Computed values

HSE06@PBE predicts that ordered Mg₀.₅Cd₀.₂₅Zn₀.₂₅Te (P1, no. 1) has a computed band gap of 2.07 eV.
PW91 gives a freestanding sheet of ordered W₀.₅Mo₀.₅SSe (in-plane εxx = εyy = +2.25%) a computed band gap of 1.16 eV.
DFT (PBEsol) gives K₅PS₄Cl₂ (Amm2, no. 38) a volume of 30.0 Å³/atom.
DFT (PBEsol) gives Ga2InAlP4 (P3m1) (P3m1 order with 30% unlike pairs) an energy of formation of -0.36 eV/atom.